First-principles data

Crystal  Space group  Functional  net magnetic moment μ [Bohr magnetons per atom]
Cs2NiSe4  #12  r²SCAN+rVV10  0.00
Sc4Ir7Sn6  #229  DFT-PBE  0.00
Cs5Cu2F8  Immm  DFT-PBE  0.07
NaCr2F6  #15  DFT (r2SCAN)  0.78
Mg5Hg3  #193  DFT (r2SCAN)  0.00
silver(I) iodate  #87  DFT (r2SCAN)  0.00
NaIrGe3  #107  DFT (r2SCAN)  0.00
Ca2TiF6  P-3m1  DFT (r2SCAN)  0.00